[r2SCAN meta-GGA] ordered Sr0.5Ca0.5AgCuSi2 (space group C222, No. 21): mass per unit volume = 5.319 g/cm3, average distance from each atom to its closest neighbor = 2.584 Å, lattice constant b = 10.21 Å, average distance from Sr to its 16 nearest neighbors = 3.264 Å, average distance from Ca to its 16 nearest neighbors = 3.256 Å
[EAM (force field)] AuCu4Zr (space group F-43m, No. 216), +1.6% biaxial strain in the (111) plane: lowest zone-center optical phonon frequency (negative if imaginary) = 68.46 cm⁻¹
[DFT (PBEsol)] Al2InNi3 (space group P4/mmm, No. 123): atomic volume = 12.8 Å^3/atom
[DFT (PBEsol)] LiAuF4 (lithium tetrafluoroaurate) (space group I4/mcm, No. 140) (remark: without LO-TO splitting): ω_max(Γ) = 569 cm⁻¹
[PET-OMAD-S (machine-learned potential)] Mg2Pd3Sb (space group P-3m1, No. 164) (remark: without LO-TO splitting): ω_max(Γ) = 266 cm⁻¹
[CAM-B3LYP] F (space group P63/m), at 1 GPa: theoretical minimum direct energy gap = 10.24 eV
[r2SCAN meta-GGA] ordered Si0.75Ge0.25O2 (space group C2, No. 5): modulus of rigidity (Hill average) = 35.47 GPa, E_VRH = 60.55 GPa, ω_max(Γ) of the simulation cell = 1184 cm⁻¹, excess enthalpy over a mechanical mixture of P41212 SiO2 and P41212 GeO2 = 6.441 meV per atom, ν (Hill average) = -0.146, longitudinal sound velocity v_l (polycrystalline) = 4.787 km/s
[r2SCAN meta-GGA] ordered Sr0.5Ca1.5Zn3Ga (space group R3m, No. 160) (remark: without LO-TO splitting): ω_max(Γ) = 199 cm⁻¹
[DFT (PBEsol)] AlF6Sr (space group Fm-3m, No. 225): incompressibility = 51 GPa
[PBEsol+DMFT] V5MoN6 (space group P-62m): largest long-lived d-shell local moment in the paramagnetic state = 0.074 μB, maximum equal-time d-shell moment = 1.670 μB, quasiparticle mass enhancement = 1.219
[HSE06+D3(BJ)] ClHLi2O (space group P4mm, No. 99): theoretical band-gap energy = 7.18 eV
[MN15] ordered Ga0.25Al0.75As (space group Pmm2, No. 25): theoretical band-gap energy = 3.14 eV [experiment: Ga0.25Al0.75As (alloy, F-43m): band gap 2.0 eV (300 K, indirect, Schottky barrier photoresponse)]